First-principles data

PBEsol predicts that rutile NbO2 (on the lattice of MoO2) has a lowest optical phonon frequency at Γ (imaginary shown as negative) of -67.46 1/cm.

HSE06 gives In2MnZnF6 [No. 225] (+2% biaxial strain in the (110) plane, other dimensions held) a lowest optical phonon frequency at Γ (imaginary shown as negative) of -33.64 1/cm.